[B3LYP-D4/C-PCM] TS3 for Si–O cleavage by HCl in the SiO2 cluster model Si(OSiH3)F2-OSiH3 in aqueous solution, 3 further explicit waters, etchant at 1 mol/L, its parts already together, associative path; at this point: Si-O breaks: Si-O distance (bond to the leaving group) = 2.611 Å, magnitude of the imaginary frequency = 53 cm-1
[B3LYP-D4/C-PCM] TS1 (aqueous Si–O cleavage by HF2⁻, Si(OH)F2-OSiH3 cluster model of SiO2), 2 further explicit waters, etchant at 1 mol/L, associative path; at this point: Si-F forms: Si-O distance (bond to the leaving group) = 1.618 Å, magnitude of the imaginary frequency = 152 cm-1, Si-F distance (forming bond) = 2.302 Å, angle between the forming bond and the bond to the leaving group = 81 degrees
[B3LYP-D4/C-PCM] third intermediate in the aqueous cleavage of the Si-O bond of Si(OSiH3)2F-OSiH3 (a cluster model of SiO2) by water (helped by H3PO4), 3 further explicit waters, etchant at 1 mol/L, associative path; at this point: adduct: Si-O distance (bond to the leaving group) = 1.920 Å
[B3LYP-D4/C-PCM] the first transition state in the aqueous cleavage of the Si-O bond of Si(OH)F2-OH by HF2⁻, 3 further explicit waters, etchant at 1 mol/L, associative path; at this point: Si-F forms: Si-O distance (bond to the leaving group) = 1.611 Å, magnitude of the imaginary frequency = 159 cm-1, Si-F distance (forming bond) = 2.251 Å, angle between the forming bond and the bond to the leaving group = 86 degrees
[B3LYP-D4/C-PCM] second intermediate in the aqueous cleavage of the Si-O bond of SiF3-OSi(CH3)3 (a cluster model of a silylated oxide or low-k film) by water (helped by H3PO4), 3 further explicit waters, etchant at 1 mol/L, associative path; at this point: adduct: Si-O distance (bond to the leaving group) = 1.649 Å
[B3LYP-D4/C-PCM] the second intermediate in the aqueous cleavage of the Si-O bond of SiF3-OSiH3 (a cluster model of SiO2) by OH⁻, 3 further explicit waters, etchant at 1 mol/L, associative path; at this point: adduct: Si-O distance (bond to the leaving group) = 1.722 Å
[B3LYP-D4/C-PCM] TS2 for Si–O cleavage in Si(OSiH3)(OH)F-OSiH3 (SiO2 cluster model) by F⁻ in water, 3 further explicit waters, etchant at 1 mol/L, associative path; at this point: Si-O breaks: Si-O distance (bond to the leaving group) = 2.722 Å, magnitude of the imaginary frequency = 74 cm-1
[B3LYP-D4/C-PCM] second transition state in the aqueous cleavage of the Si-O bond of SiH3-OH by HF2⁻, 3 further explicit waters, etchant at 1 mol/L, associative path; at this point: 2 H transfers: Si-O distance (bond to the leaving group) = 1.871 Å, magnitude of the imaginary frequency = 539 cm-1